| crystal | case | theory | remark | result |
|---|---|---|---|---|
| Sn3 supported on 4H-SiC(0001) with one H bonded to every surface Si atom | lowest form found, unreacted with the surface | r2SCAN+rVV10 | this method missed its lab check | energy gain per atom on clustering of isolated adatoms (positive if clustering is favorable) 1.48 eV; adatom detachment energy (one atom, final state an isolated adatom) 2.58 eV; Eb/n relative to isolated gas-phase atoms (positive = bound) 1.99 eV |
| a 3-atom Nb cluster on Ti(0001) | lowest form found, unreacted with the surface | DFT-PBEsol | the same calculation in r2SCAN+rVV10 missed its lab check; the program warned about an electronic state; the slab's magnetism may be an artefact | energy gain per atom on clustering of isolated adatoms (positive if clustering is favorable) 0.82 eV; formation energy per metal atom (reference: bulk metal) 0.77 eV; Eb/n relative to isolated gas-phase atoms (positive = bound) 6.93 eV |
| Ni_5 on clean rutile TiO₂(110) | lowest form found, unreacted with the surface | DFT-PBEsol | the same calculation in r2SCAN+rVV10 missed its lab check; the program warned about an electronic state; depends on the slab's thickness | energy gain per atom on clustering of isolated adatoms (positive if clustering is favorable) 0.71 eV; adatom detachment energy (one atom, final state an isolated adatom) 1.47 eV; formation energy per metal atom (reference: bulk metal) 1.57 eV; Eb/n relative to isolated gas-phase atoms (positive = bound) 3.89 eV; dissociation energy into adsorbed 3-atom and 2-atom clusters 2.22 eV |
| 2-atom Co cluster on β-Si₃N₄(0001) with 6.0 Si-H and 6.0 NH per nm² | lowest form found, including any reaction with the surface | r2SCAN+rVV10 | this method missed its lab check; it reacts with the surface, and a lower structure may well be missing | energy gain per atom on clustering of isolated adatoms (positive if clustering is favorable) 0.61 eV; Eb/n relative to isolated gas-phase atoms (positive = bound) 2.39 eV |
| Fe cluster of 4 atoms on the Si(111) surface, each top Si site bearing a single CH₃ | lowest form found, unreacted with the surface | HSE06+D3(BJ)//r2SCAN+rVV10 | the same calculation in r2SCAN+rVV10 missed its lab check; may include a change of the surface itself; an atom lies within the surface; the lowest form lies wholly beneath the top layer; the flat form isn't level | energy gain per atom on clustering of isolated adatoms (positive if clustering is favorable) 0.17 eV; Eb/n relative to isolated gas-phase atoms (positive = bound) 2.28 eV; dissociation energy into adsorbed 2-atom and 2-atom clusters 0.24 eV |
| Mg4 cluster adsorbed on clean AlN(10-10) | lowest form found, unreacted with the surface | DFT-PBEsol | the same calculation in r2SCAN+rVV10 missed its lab check; a much lower form may have been missed; the flat form isn't level | energy gain per atom on clustering of isolated adatoms (positive if clustering is favorable) 0.20 eV; adatom detachment energy (one atom, final state an isolated adatom) 0.72 eV; formation energy per metal atom (reference: bulk metal) 0.08 eV; Eb/n relative to isolated gas-phase atoms (positive = bound) 1.63 eV; dissociation energy into adsorbed 2-atom and 2-atom clusters 0.79 eV |
| In ad-cluster of 2 atoms on Ir(111) | lowest form found, unreacted with the surface | RPBE | the same calculation in r2SCAN+rVV10 missed its lab check | energy gain per atom on clustering of isolated adatoms (positive if clustering is favorable) -0.01 eV; adatom detachment energy (one atom, final state an isolated adatom) -0.01 eV; Eb/n relative to isolated gas-phase atoms (positive = bound) 2.81 eV |
| Mn3 cluster adsorbed on clean ZrN(100) | lowest form found, unreacted with the surface | DFT-PBEsol | the same calculation in r2SCAN+rVV10 missed its lab check; its magnetic state differs between methods | energy gain per atom on clustering of isolated adatoms (positive if clustering is favorable) 0.59 eV; adatom detachment energy (one atom, final state an isolated adatom) 0.77 eV; Eb/n relative to isolated gas-phase atoms (positive = bound) 2.89 eV |